Computed values

crystal & space group & case & functional & result \\
\hline
Li₂La₂Ti₃Se₁₀ & I4/mmm, no. 139 & under 4 GPa pressure & WC & DOS within ~0.4 eV of E_F 0.195 states/eV per atom \\
Zr₃CN₂ & C2/m, no. 12 & - & LDA & DOS within ~0.4 eV of E_F 0.299 states/eV per atom \\
NaSnS₂ & Fd3̄m, no. 227 & - & PBEsol & DOS within ~0.4 eV of E_F 0.480 states/eV per atom; energy per atom referenced to the R3̄m atomic arrangement 12.53 meV/atom \\
CoAl2 & P-3m1 & no spin & LDA & DOS within ~0.4 eV of E_F 0.663 states/eV per atom; relative energy (reference: run with ferromagnetic initial moments) 1.19 meV per Co atom \\
TiNbSi4 & P21/m & - & LDA & DOS within ~0.4 eV of E_F 0.437 states/eV per atom \\
Nb₅MoC₃N₃ & P3m1, no. 156 & - & r2SCAN & DOS within ~0.4 eV of E_F 0.412 states/eV per atom \\
V2TaNbSe8 & C2/m & - & optB88-vdW & DOS within ~0.4 eV of E_F 0.850 states/eV per atom \\
WMo₂N₃ & P3̄m1, no. 164 & +2% uniaxial deformation along [0001] & r2SCAN & DOS within ~0.4 eV of E_F 0.475 states/eV per atom; elastic strain energy 7.563 meV/atom; tension-positive uniaxial stress 12.15 GPa \\
CoIn₃ & P4₂/mnm, no. 136 & - & WC & DOS within ~0.4 eV of E_F 0.496 states/eV per atom \\
MnFe₃Ni₁₂ & P4/mmm, no. 123 & +1.6% equibiaxial strain in (001), other strain components zero & PBEsol & DOS within ~0.4 eV of E_F 0.849 states/eV per atom; spin polarization around the Fermi energy -41.23 %; largest atomic spin magnetic moment 3.215 Bohr magnetons; elastic strain energy 7.896 meV/atom; average in-plane stress (σ_xx + σ_yy)/2 (tensile > 0) 7.112 GPa \\
CaMn₄O₈ & R3̄m, no. 166 & (0001) plane strained biaxially by -0.5% & PBEsol & DOS within ~0.4 eV of E_F 0.382 states/eV per atom; spin polarization around the Fermi energy -98.98 %; largest atomic spin magnetic moment 2.116 Bohr magnetons; elastic strain energy 0.640 meV/atom; average in-plane stress (σ_xx + σ_yy)/2 (tensile > 0) -1.651 GPa \\
HfPtSe₄ & P3̄m1, no. 164 & - & PBE & DOS within ~0.4 eV of E_F 0.147 states/eV per atom \\